DFT results

crystal & system & functional & remark & result \\
\hline
Ga2O3 in the amorphous phase & O vacancy (charge +1; the missing O was bonded to 3 Ga; nearest metals Ga at 1.8 Å, Ga at 1.9 Å, Ga at 2.2 Å, Ga at 3.4 Å and Ga at 3.5 Å) & hybrid DFT (HSE06) & not checked against measurements; a learned potential made the glass & excess energy over the mean of the next higher and next lower charge states (positive means never the ground state) 1.51 eV \\
non-crystalline InGaZnO4 formed by cooling at 3 kelvin per picosecond & interstitial H (charge 0; as H on metal; nearest metals Zn at 1.7 Å, Ga at 2.1 Å, Ga at 2.6 Å, In at 2.9 Å and In at 3.3 Å) & hybrid DFT (HSE06) & not checked against measurements; a learned potential made the glass; the structure isn't a minimum in HSE06 & energy gained per defect on disproportionation into the two neighbouring charge states, positive if this form is never stable, hydride only at -1 2.03 eV \\
amorphous oxide of Ga and Zn in the atomic ratio 2:1 & O vacancy holding one H (charge 0; as H on metal; the missing O was bonded to 2 Ga and 1 Zn; nearest metals Zn at 1.7 Å, Ga at 2.1 Å, Ga at 2.5 Å, Ga at 3.0 Å and Ga at 3.2 Å) & hybrid DFT (HSE06) & not checked against measurements; a learned potential made the glass; it may ionize in a larger cell & excess energy over the mean of the next higher and next lower charge states (positive means never the ground state) 0.79 eV \\